| formula | space group | case | method | remark | result |
|---|---|---|---|---|---|
| LiCa4B3N6 | Im-3m | - | r2SCAN+rVV10 | - | formation energy -1.39 eV atom⁻¹ |
| ZrTiC | F-43m, #216 | neutral vacancy on the C sublattice (V_C) | DFT (r2SCAN) | - | total magnetic moment change ΔM upon vacancy formation 0.00 Bohr magnetons |
| Mg3V2O5 | C2/m | - | r2SCAN+U | - | modulus of elasticity in shear 123 GPa; Young's modulus (Y) 298 GPa |
| NaSrLaW3O12 | I-4, #82 | - | hybrid DFT (HSE06) | - | computed min. direct gap 4.50 eV; density ρ 6.36 g cm⁻³; energy above the lowest-energy combination of other phases 24 meV per atom |
| Ti9Si5Te2 | P42/mcm | - | DFT (r2SCAN) | - | net magnetic moment μ 0.00 Bohr magnetons per atom |
| LuScAs2 | I4_1/amd, #141 | - | DFT (r2SCAN) | - | net magnetic moment μ 0.00 Bohr magnetons per atom |
| antifluorite Li2S | - | - | r2SCAN+rVV10 | - | net magnetic moment μ 0.00 Bohr magnetons per atom |
| Ga2GeS2 | P-3m1, #164 | (01-14) facet | r2SCAN+D4 | perhaps lowered by a distortion | E_surf 0.78 J m⁻² |